{"compound": "Ag₂CuTaTe₄", "space_group": "No. 111", "system": "at 6 GPa", "method": "vdW-DF2", "calculated band gap [eV]": 0.90}